Simulation summary

| Compound | Symmetry | System | Theory | Result |
|---|---|---|---|---|
| delta-Pd2Al3 | - | hafnium-on-aluminum substitution (6-fold site), 1 of 27 replaced | DFT-r2SCAN | a-axis lattice constant 4.245 Å; cell parameter along the c axis 5.163 Å; average nearest-neighbor distance at the 6-coordinate dopant site 2.652 Å; relative change in mean atomic volume 1.320 % |
| Ba4Sr8Mg3In | I4mm, no. 107 | - | DFT-HSE06 | N(E) within ~0.4 eV of EF 0.908 states/eV per atom |